Formula & Space group & System & Method & Remark & Result \\
\hline
gaseous SeMe(SH) & - & name: methyl(sulfanyl)selenium & ωB97X-D3(BJ) & - & Hirshfeld charge on the Se atom 0.02 e; Hirshfeld charge on the methyl ligand 0.01 e; Hirshfeld charge on the sulfanyl ligand -0.03 e \\
methylated amorphous SiO2 (a model of SiOCH), with 2.8 Si-CH3 and 1.4 OH per nm² & - & reaction OH* + BuSH → SBu* + H2O (BuSH = butanethiol), 1.45 nm² cell, gas at 10 Pa & transition-state theory on ωB97M-V//r2SCAN+rVV10 & r2SCAN+rVV10 missed its lab check on sticking probabilities; one patch of a glass that a learned potential made; the slab may have a lower form; with estimated vibrations & log10 of the net rate per site in s⁻¹, ignoring competing reactions (150 °C) -14.2; log10 of the net rate per site in s⁻¹, ignoring competing reactions (250 °C) -11.8; log10 of the net rate per site in s⁻¹, ignoring competing reactions (350 °C) -10.1; log10 of the net rate per site in s⁻¹, ignoring competing reactions (450 °C) -8.8 \\
monoclinic InGaZnO$_{4}$ & #10 & Mg incorporated on the Zn sublattice adjacent to interstitial F, Ga and Zn ordered in rows, charge 0, spin 1/2, about C1 symmetry, nucleus: Ga with 5 O at 1.88 to 2.12 Å, 3.55 Å from the atom with the most spin & HSE & a lower, rearranged state exists & net spin on the atom (in its Voronoi cell) 0.001 electrons; net s spin on the atom (in its PAW sphere) -0.002 electrons; net d spin on the atom (in its PAW sphere) 0.003 electrons \\
the reaction Rh(acac)(cod)* → Rh(CH3C(O)CHC(CH2)O)(cod)* + H* on Rh(111) precovered with 5.1 H per nm² & - & 1.57 nm² cell, acac: acetylacetonate, cod: 1,5-cyclooctadiene & harmonic transition-state theory on rev-vdW-DF2 & this method missed its lab check on clean surfaces' barriers; may be too fast, as any rise to the separated fragments isn't counted & log10 of the forward rate constant in s⁻¹ (200 °C) 9.4; log10 of the forward rate constant in s⁻¹ (300 °C) 10.0; log10 of the forward rate constant in s⁻¹ (400 °C) 10.4 \\
gas-phase dissociative electron attachment e⁻ + Hf(NH2)2(NMe2) → Hf(NH2)(NMe2)⁻ + NH2 & - & - & B2GP-PLYP-D3(BJ)//ωB97X-D3(BJ) & not checked against measurements & thermochemical threshold energy at 0 K 4.25 eV \\
amorphous phase of In-Ga-Zn-O with 5:1:6 cation stoichiometry & - & Zn atom (neighbours O at 1.96, 1.99 and 2.01 Å; H at 1.75 Å; nearest metal Zn at 3.23 Å; 1.75 Å from the defect) at an O vacancy holding one H (charge +1; as H on metal; the missing O was bonded to 1 In, 1 Ga and 2 Zn; nearest metals Zn at 1.9 Å, In at 2.0 Å, Ga at 2.9 Å, Zn at 3.5 Å and Zn at 3.6 Å) & r2SCAN ΔSCF & not checked against measurements; a learned potential made the glass; includes a lasting rearrangement of the glass; without the cell's charged background, about 0.2 eV higher per unit of positive charge & core-level Zn 2p binding-energy shift (relative to its element's mean in the defect-free film) 0.20 eV \\
Cu$_{2}$O(100) with 5.6 bridging OH/nm² (model of native copper oxide) & - & reaction O-H* + WCl5 → O-WCl4* + HCl, supercell area of 1.43 nm² & r2SCAN+rVV10 & - & H-Cl distance at the transition state (a bond that the reaction forms) 1.42 Å; W-O distance at the transition state (a bond that the reaction forms) 1.96 Å; O-H distance at the transition state (a bond that the reaction breaks) 1.43 Å; W-Cl distance at the transition state (a bond that the reaction breaks) 2.69 Å; lower bound on the transition state's imaginary frequency 546 cm-1; zero-point correction to the transition-state energy (relative to the separated reactants) -0.15 eV \\
bixbyite In$_{2}$O$_{3}$ & - & Ni incorporated on the In sublattice, In site, CN = 6 (O), d$_{avg}$ = 2.18 Å, M = 1 μB (q = 0), 2 μB (q = -1) & DD-r2SCAN & such values missed their lab check & emission width at 0 K (electron capture at charge 0) 0.58 eV \\
diamond cubic Si & - & Zn substitutional, 1×10^20 uncharged defects per cm³, each with 2 unpaired electrons & r2SCAN + T-matrix and Boltzmann transport & this method missed its lab check; leaves out scattering by the defect's spin or reorientation; rough, as its electronic state depends on the k-points; sensitive to a small gap between the defect's levels & mean phonon-defect scattering rate (1 THz) 0.35 ns⁻¹; mean phonon-defect scattering rate (1.5 THz) 2.1 ns⁻¹; mean phonon-defect scattering rate (2 THz) 10 ns⁻¹; mean phonon-defect scattering rate (3 THz) 340 ns⁻¹; mean phonon-defect scattering rate (4 THz) 150 ns⁻¹; mean phonon-defect scattering rate (6 THz) 120 ns⁻¹ \\
amorphous InZnO_x (In/Zn = 5/1) & - & Zn atom (bonded to 4 O; 3.36 Å from the defect) at an O vacancy holding two H (charge +2; as one H on metal and a hydroxyl; the missing O was bonded to 3 In; nearest metals In at 2.1 Å, In at 2.1 Å, In at 2.3 Å, In at 3.4 Å and In at 3.6 Å) & HSE06 on r2SCAN geometries & such values missed their lab check; a learned potential made the glass; includes a lasting rearrangement of the glass & quadrupole coupling C_Q of ⁶⁷Zn 13.1 MHz \\
reaction Ru(CH3C(O)CHC(CH2)O)(acac)(CO)2* → Ru(acac)(CO)2* + CH3C(O)CHC(CH2)O* on Ru(0001) & - & acac: acetylacetonate & RPBE//rev-vdW-DF2 & this method puts whole depositions too far uphill & reaction energy (each species adsorbed separately) -0.52 eV \\
gas-phase reaction ScCp3 + NH3 → ScCp2(NH2) + CpH & - & - & transition-state theory on CCSD(T)//PBE0-D3(BJ) & not checked against measurements; the barrier from the reactants' complex may be much higher & log10 of the rate per molecule in s⁻¹ under 100 Pa of the co-reactant (200 °C) -0.6; log10 of the rate per molecule in s⁻¹ under 100 Pa of the co-reactant (300 °C) 0.0; log10 of the rate per molecule in s⁻¹ under 100 Pa of the co-reactant (400 °C) 0.4 \\